Simulation summary

Q: What does BLYP give for MgZnGa3AlO8 in R3m (remark: doubtful: it includes the strain energy of another functional's geometry)?
A: The E_mix (ref. Zn2Ga3AlO8 and Mg2Ga3AlO8, both R-3m) is -2.801 meV/atom.